DFT-r2SCAN gives tetragonal Ca2Pd4GeSb3 (space group P-4m2, tetragonal) a width of hyperbolic range of 0.00 eV and a mean interband ε2 from 800 to 2500 nm of 31. DFT-r2SCAN predicts that monoclinic Sc2CoSi3 (space group Cm, monoclinic) has a width of hyperbolic range of 0.00 eV and a mean interband ε2 from 800 to 2500 nm of 40. DFT-r2SCAN gives tetragonal MgCu4Zn3 (space group P4/mmm, tetragonal) a width of hyperbolic range of 0.00 eV and a mean interband ε2 from 800 to 2500 nm of 7.7. DFT-r2SCAN gives Ca3Ga4Al4 (space group Immm) a width of hyperbolic range of 0.00 eV and a mean interband ε2 from 800 to 2500 nm of 36. DFT-r2SCAN gives tetragonal NiPtAl2 (space group P4/mmm, tetragonal) a width of hyperbolic range of 0.00 eV and a mean interband ε2 from 800 to 2500 nm of 14. DFT-r2SCAN predicts that HgIn (space group R-3m) has a width of hyperbolic range of 0.00 eV and a mean interband ε2 from 800 to 2500 nm of 26. DFT-r2SCAN gives Cr2RuC (space group R3m) a width of hyperbolic range of 0.00 eV and a mean interband ε2 from 800 to 2500 nm of 65. DFT-r2SCAN predicts that Zr3NbRh2 (space group P4/mmm) has a width of hyperbolic range of 0.00 eV and a mean interband ε2 from 800 to 2500 nm of 53. DFT-r2SCAN predicts that hexagonal MgRh2 (space group P63/mmc, hexagonal) has a width of hyperbolic range of 0.00 eV and a mean interband ε2 from 800 to 2500 nm of 47. DFT-r2SCAN predicts that monoclinic Au3Zn2Al2 (space group C2/m, monoclinic) has a width of hyperbolic range of 0.00 eV and a mean interband ε2 from 800 to 2500 nm of 34. DFT-r2SCAN predicts that tetragonal Sr2Rh3PdSn4 (space group P-4m2, tetragonal) has a width of hyperbolic range of 0.00 eV and a mean interband ε2 from 800 to 2500 nm of 38. DFT-r2SCAN gives MgHf2C (space group P63/mmc) a width of hyperbolic range of 0.00 eV and a mean interband ε2 from 800 to 2500 nm of 20. DFT-r2SCAN predicts that hexagonal YMg3Pd2 (space group P6/mmm, hexagonal) has a width of hyperbolic range of 0.00 eV and a mean interband ε2 from 800 to 2500 nm of 36. DFT-r2SCAN gives monoclinic SrCu2In2 (space group C2/m, monoclinic) a width of hyperbolic range of 0.00 eV and a mean interband ε2 from 800 to 2500 nm of 27. DFT-r2SCAN predicts that orthorhombic MgGa3Al (space group Cmce, orthorhombic) has a width of hyperbolic range of 0.00 eV and a mean interband ε2 from 800 to 2500 nm of 111. r2SCAN+rVV10 predicts that Cs3Ag2CdBr9 (space group P-3m1) has a width of hyperbolic range of 0.00 eV and a mean interband ε2 from 800 to 2500 nm of 6.3.